amorphous InGaZnO₄ generated with a cooling rate of 3 K/ps, O atom (bonded to 2 In, 1 Ga and 1 Zn; 3.87 Å from the defect) at an O vacancy holding one H (charge -1; as H on metal; the missing O was bonded to 1 In, 1 Ga and 2 Zn; nearest metals Zn at 1.6 Å, Zn at 1.9 Å, Ga at 2.2 Å, In at 2.6 Å and Ga at 3.0 Å) by LAK on r²SCAN geometries (remark: such values missed their lab check; a learned potential made the glass; metals trap two of the electrons, and in HSE06 such forms are almost never as stable as charge +1) => quadrupole coupling C_Q of ¹⁷O -2.36 MHz